With GGA-PBE, we obtain for ZrTiMoSi6 [P2] a D(E) averaged from about 0.2 eV below to about 0.2 eV above EF of 0.268 states/eV per atom.
With GGA-PBE, we obtain for TiMoCoAl [Pmmm] (-1.5% biaxial strain in the (010) plane) (remark: without LO-TO splitting) a maximum zone-center phonon frequency (no LO-TO splitting) of 415 cm⁻¹.
Calculations on NdTe [Fm-3m] with LDA yield a D(E) averaged from about 0.2 eV below to about 0.2 eV above EF of 2.946 states/eV per atom, an average Fermi velocity of 0.741 10⁵ m/s, a spin polarization P close to the Fermi level of 93.42 % and a highest spin magnetic moment among all atomic sites of 3.873 Bohr magnetons. Experiment gives it an ordered moment of 1.1 μB (cubic, for Nd, 4.2 K).
With LDA, we obtain for YIn4N5 [I4/m] a directionally averaged hole effective mass (harmonic mean) of 0.551 mₑ.
Calculations on CuMnSb [I-4m2] (+2% biaxial strain in the (100) plane) with GGA-PBE yield a net magnetization of 0.0 μB per atom.
With PW91, we obtain for Cs5RbBr6 [P2/m] (remark: doubtful) a directionally averaged hole effective mass (harmonic mean) of 1.408 mₑ.
Calculations on CdZnSeTe [I-4m2] with WC (remark: doubtful: the gap is so narrow that the bands may be crossed or inverted) yield a calculated smallest direct gap of 0.114 eV.
Calculations on Ga2Al2SbPAs2 [Aem2] (-3% biaxial strain in the (010) plane) with r²SCAN yield a cell volume per atom of 23 Å³ per atom.
With optB88-vdW, we obtain for Ir2NiSi6 [I4/mmm] a lowest zone-center optical phonon frequency (negative if imaginary) of 86.31 cm⁻¹.
With r²SCAN, we obtain for LiV2O5 [Pnma] a net magnetization of 0.1 μB per atom.
Calculations on Cd4S2SeTe [P3m1] with MACE-MPA-0 (machine-learned potential) yield a C44 of 11.96 GPa, a ν (Hill average) of 0.352, an aggregate compressional wave velocity VP of 3.423 km s⁻¹, a vt (polycrystal) of 1.636 km s⁻¹ and a θD^el of 176.6 K.
Calculations on MgZnO2 [R-3m] with GGA-PBE yield a Voigt–Reuss–Hill shear modulus of 74.73 GPa, a modulus of elasticity (Hill average) of 193.5 GPa and an energy relative to the Pmn21 phase of 45.42 meV per atom.